Crystal & Symmetry & Functional & Remark & Result \\
\hline
C$_{4}$CuGaN$_{3}$P & R3m & LDA & doubtful & conduction-band effective mass 1.94 m₀ \\
CGeSi$_{2}$ & P3m1 & r²SCAN & - & lattice parameter a 3.452 angstrom; lattice parameter c 5.898 angstrom; density 3.843 g/cm^3; average nearest-neighbor distance ⟨d$_{NN}$⟩ 2.039 angstrom; shortest C–X distance (X in the first shell) 1.915 angstrom; first-shell C bond distance (max.) 2.065 angstrom \\
AlO$_{3}$Sc & Pmc2$_{1}$ & GW (G0W0 from HSE06) & - & calculated smallest valence-to-conduction band gap at the same k-point 6.553 eV \\
LaNi$_{2}$P$_{2}$ & I4/mmm & HSE06 & - & formation energy from the elements -1.10 eV per atom \\